Computed values

La3Pd8Zn (space group R3m) was studied in DFT-r2SCAN, where its reflectance dip wavelength equals 610 nm and its reflectance R(λ_dip) equals 49 %.
Within DFT-r2SCAN, Ti3Pd4 (space group R-3) is found to have a reflectance dip wavelength of 430 nm and a reflectance R(λ_dip) of 45 %.
CaBi2Cu2O4Se2 (space group I4/mmm) was studied in r²SCAN+rVV10, where its reflectance dip wavelength equals 740 nm and its reflectance R(λ_dip) equals 4 %.
Within DFT-r2SCAN, orthorhombic LaMgPd (space group Pnma) is found to have a reflectance dip wavelength of 400 nm and a reflectance R(λ_dip) of 41 %.